Computed values

non-crystalline InGaZnO$_{4}$ formed by cooling at 270 kelvin per picosecond, O atom (bonded to 1 In, 1 Ga and 1 Zn; 2.98 Å from the defect) at an O vacancy (charge +2; the missing O was bonded to 2 In and 1 Ga; nearest metals Ga at 1.9 Å, In at 2.4 Å, In at 2.6 Å, Ga at 3.5 Å and Ga at 3.5 Å) | DFT (r2SCAN) (remark: such values missed their lab check; a learned potential made the glass) | ¹⁷O C_Q: 5.70 MHz | asymmetry parameter η of the electric field gradient tensor: 0.46
reaction SiH2Cl2* → SiH2Cl* + Cl* on Si-terminated C54-TiSi2(111) precovered with 10.3 Cl per nm², 1.36 nm² surface supercell | harmonic transition-state theory on rev-vdW-DF2 (remark: this method missed its lab check on clean surfaces' barriers; the layer has a lower arrangement that the search missed; the surface itself rearranges; counts from the reactant's rearranged layer; may include a further rebuilding of the surface; only an estimate, as no saddle converged) | log10 of the probability of reaction per impinging gas molecule at 300 °C, provided the layer does not block it: -29.3
gas-phase reaction Ta(NtBu)(NMe2)3 + HF → Ta(NtBu)F(NMe2)2 + HNMe2 | r2SCAN-D4//PBE0-D3(BJ) (remark: not checked against measurements; the reactants first form a complex; the barrier from the reactants' complex may be much higher) | H$_{TS}$ − ΣH(separated reactants) at 298 K, one step: -41.6 kJ mol⁻¹
3C-SiC (space group F-43m), vacancy of Si next to interstitial H, 3C polytype, charge -1, spin 1, about C3v symmetry, nucleus: Si with 4 C at 1.83 to 1.91 Å, 1.83 Å from the atom with the most spin, mean of 3 alike | hybrid DFT (HSE06) | Voronoi atomic spin population ρ: 0.001 electrons | integrated s spin density inside the atomic PAW sphere: -0.003 electrons | p-orbital spin population in the atom's PAW sphere: -0.006 electrons | d-orbital spin population in the atom's PAW sphere: 0.007 electrons
gaseous sulfuryl chloride (SO2Cl2), Cl atom (bonded to S; one of 2 alike), molecule in isolation | r2SCAN on r2SCAN+rVV10 geometries | Cl Bader charge (ground state): -0.20 e | Bader charge on Cl in the core-hole state, including the charge of the hole: 0.30 e
W (space group Im-3m), free-standing 0.9 nm thick (110) film, 4 atomic layers | DFT (r2SCAN) | relaxed interlayer spacing d_1,2 (layers numbered from the top): 2.165 angstrom | relaxed interlayer spacing d_2,3 (layers numbered from the top): 2.262 angstrom | relaxed interlayer spacing d_3,4 (layers numbered from the top): 2.165 angstrom
conversion of adsorbed CH$_{2}$CH(CH$_{2}$)O and adsorbed oxygen into adsorbed CH$_{2}$CH(CH)O and adsorbed OH on Ir(111) | harmonic transition-state theory on optB88-vdW//rev-vdW-DF2 (remark: the same calculation in rev-vdW-DF2 missed its lab check on barriers) | 200 °C forward rate constant per site at unit coverages, log10(k/s⁻¹): 0.1 | 300 °C forward rate constant per site at unit coverages, log10(k/s⁻¹): 2.4 | 400 °C forward rate constant per site at unit coverages, log10(k/s⁻¹): 4.0 | log₁₀(k_−1/s⁻¹), reverse step, per site with θ = 1 for each reacting adsorbate, T = 300 °C: 8.2
gas-phase reaction cyclo[CH2CH2CH2CHCH] → CpH + H2 | transition-state theory on CCSD(T)//PBE0-D3(BJ) with Lindemann falloff (remark: the same calculation in ωB97M-V missed its lab check on main-group rates) | log10 of the first-order rate constant in s⁻¹ at 300 °C under 100 Pa of N$_{2}$: -9.8
Nb$_{2}$N (space group P$\bar{3}$1m), Ni diffusion by exchange with a vacancy, substitutional on the Nb site, paired with a Nb vacancy, chemical potentials limited by the elemental phases or spontaneous vacancy formation, competing compounds neglected | PBEsol on r2SCAN geometries (remark: the same calculation in r2SCAN missed its lab check; diffusion in real samples may be far faster) | E$_{a}$ for diffusion, equilibrium c$_{v}$, Nb-rich: 5.75 eV | E$_{a}$ for diffusion, equilibrium c$_{v}$, N-rich: 4.14 eV
the gas-phase dissociative electron attachment e⁻ + TiMeCl → TiCl⁻ + CH3 | r2SCAN-D4//ωB97X-D3(BJ) (remark: not checked against measurements) | 0 K thermochemical threshold energy: 1.68 eV
amorphous In-Zn oxide (In:Zn = 1:5), Zn atom (neighbours O at 2.03, 2.06, 2.14 and 2.16 Å; H at 1.64 Å; nearest metal Zn at 2.62 Å; 1.64 Å from the defect) at interstitial H (charge -1; as H on metal; nearest metals Zn at 1.6 Å, Zn at 1.7 Å, Zn at 2.7 Å, Zn at 2.7 Å and Zn at 2.8 Å) | HSE06 on r2SCAN geometries (remark: such values missed their lab check; a learned potential made the glass; usually not the lowest form at this charge) | C_Q(⁶⁷Zn): 30.2 MHz | asymmetry parameter η of the electric field gradient tensor: 0.46
free-standing (110) slab of polar orthorhombic (Pca21) Hf$_{0.5}$Zr$_{0.5}$O$_{2}$ with 8 cation layers, polar c axis, alternating Hf/Zr planes, 1 × (O → NH) per 37 Å² surface cell on each side | r2SCAN+rVV10 (remark: not checked against measurements) | surface energy per unit area (mean of both faces, relative to the crystal and free NH3 and H2O at 0 K): 2.46 J/m² | energy with respect to the bulk monoclinic (P21/c) phase and isolated NH$_{3}$ and H$_{2}$O molecules at 0 K: 747.4 meV per cation | energy of the parent bulk crystal relative to the bulk monoclinic (P21/c) phase: 39.3 meV per cation | ΔE per O → NH substitution vs. the bare slab (NH$_{3}$ in, H$_{2}$O out, negative if favorable): 1.155 eV
monoclinic HfO2 (space group P21/c), interstitial Ag, in its lowest form at each charge | DFT (r2SCAN) (remark: not checked against measurements) | minimum eigenvalue of the elastic dipole tensor P(q = +1), electron chemical potential at the VBM (positive for a defect that expands the host): 8.4 eV | middle principal elastic dipole moment at charge +1, Fermi level at VBM (sign convention: positive expands the crystal): 15.6 eV | largest principal elastic dipole component, q = +1, Fermi level referenced to and set at the VBM (positive sign for lattice dilation): 19.0 eV
costibite CoSbS (space group Pmn2$_{1}$), r2SCAN-relaxed structure, a < b < c | r2SCAN + Boltzmann transport with a constant mean free path (remark: this method missed its lab check; its Fermi surface is small, so slight doping could change this greatly; it has a gap, or nearly one, in some functional, so may be no metal; the bands' parts of the mean Hall coefficient nearly cancel, so unequal scattering could change even its sign) | Hall carrier concentration n$_{H}$ at 295 K (from the magnitude of the mean R$_{H}$): 0.0899 ×10²² cm⁻³ | Hall mobility at 295 K normalized to a 1 nm mean free path: 1.30 cm²/Vs
HNMe2 adsorbed on hydroxylated bixbyite Y2O3(111), with 3.1 bridging OH per nm², 0.52 intact molecules per nm² | RPBE-D3//r2SCAN+rVV10 (remark: not checked against measurements) | E$_{slab}$+ads − E$_{slab}$ − E$_{ads}$,free: -1.02 eV
CH$_{2}$CHC(O)CHC on Ru(0001) | RPBE//rev-vdW-DF2 (remark: the same calculation in rev-vdW-DF2 missed its lab check) | E$_{form}$ (ref. CH$_{4}$(g), H$_{2}$O(g), H$_{2}$(g)): 6.34 eV
the gas-phase ion-pair formation e⁻ + SnCl2(OEt) → SnCl2⁻ + OEt⁺ (rearranged) + e⁻ | r2SCAN-D4//ωB97X-D3(BJ) (remark: not checked against measurements) | 0 K thermochemical threshold energy: 6.12 eV
CH$_{3}$CCHC(CH$_{3}$)O on Mo(110) | RPBE//rev-vdW-DF2 (remark: the same calculation in rev-vdW-DF2 missed its lab check) | E$_{form}$ (ref. CH$_{4}$(g), H$_{2}$O(g), H$_{2}$(g)): 4.54 eV
protolytic cleavage of a ligand from WCl6 by (CH3)2NNH2 yielding W(CH3N(CH3)NH)Cl5 and HCl in the gas phase | transition-state theory with Eckart tunneling on r2SCAN-D4//ωB97X-D3(BJ) (remark: the same calculation in ωB97M-V missed its lab check on rates) | common logarithm of the high-pressure limiting rate coefficient in cm³ molecule⁻¹ s⁻¹ at 100 °C: -26.0 | common logarithm of the high-pressure limiting rate coefficient in cm³ molecule⁻¹ s⁻¹ at 200 °C: -23.8 | common logarithm of the high-pressure limiting rate coefficient in cm³ molecule⁻¹ s⁻¹ at 300 °C: -22.3 | common logarithm of the high-pressure limiting rate coefficient in cm³ molecule⁻¹ s⁻¹ at 400 °C: -21.3
TaC (space group Fm$\bar{3}$m), Cu diffusion by exchange with a vacancy, substituting for C, as a complex with a vacant C site | DFT (r2SCAN) (remark: not checked against measurements) | vacancy–solute binding energy, positive for attraction: 0.07 eV
α-Ga2O3 (space group R-3c), interstitial Co | DD-RSH-CAM (remark: a lower state may be missing; this method missed its lab check on levels) | zero-phonon line energy E$_{ZPL}$ for capture of an electron by the defect with charge +3: 3.83 eV | relaxation energy for electron capture in charge state +3: 1.11 eV | mean phonon energy ħω for electron capture at q = +3: 74 meV | lower limit on the Huang–Rhys factor for electron capture by a center of charge +3: 15.0 | classical electron capture barrier ΔE$_{b}$ (initial charge +3): 1.66 eV | PL peak position for radiative electron capture by the +3 charge state: 2.72 eV
alpha-quartz SiO$_{2}$, $\mathrm{N_{O}}$-$\mathrm{H_{i}}$ pair, charge +1, spin 1/2, about C1 symmetry, nucleus: O with 2 Si at 1.58 to 1.62 Å, 2.77 Å from the atom with the most spin | hybrid DFT (HSE06) | principal component of A(¹⁷O) with the smallest absolute value: 3.81 MHz | ¹⁷O principal hyperfine coupling constant (middle by magnitude): 3.87 MHz | ¹⁷O principal hyperfine coupling constant (largest in magnitude): -8.20 MHz | core spin-polarisation contribution to A$_{iso}$(¹⁷O): 3.11 MHz
the reaction Rh(C2H5)(CO)2* + H* → Rh(CO)2* + C2H6* on Rh(111) | harmonic transition-state theory on r2SCAN+rVV10//rev-vdW-DF2 (remark: the same calculation in rev-vdW-DF2 missed its lab check on barriers; the slab's lower magnetic state isn't used) | 200 °C forward rate constant per site at unit coverages, log10(k/s⁻¹): -0.1 | 300 °C forward rate constant per site at unit coverages, log10(k/s⁻¹): 2.5 | 400 °C forward rate constant per site at unit coverages, log10(k/s⁻¹): 4.4 | log₁₀(k_−1/s⁻¹), reverse step, per site with θ = 1 for each reacting adsorbate, T = 300 °C: 3.5
Si$_{0.5}$Ge$_{0.5}$ (100) (2x1, H termination, 1 H/dimer atom), reaction Si-H* + SiH2Cl2 → Si-SiH2Cl* + HCl (ligand exchange on a hydrogen-ended surface), surface cell area 1.22 nm² | transition-state theory on HSE06-D3(BJ)//r2SCAN+rVV10 (remark: not checked against measurements; one random arrangement of the alloy) | log10 k$_{ads}$→TS (k in s⁻¹) at 300 °C: -2.9 | log10 k$_{ads}$→TS (k in s⁻¹) at 400 °C: -0.5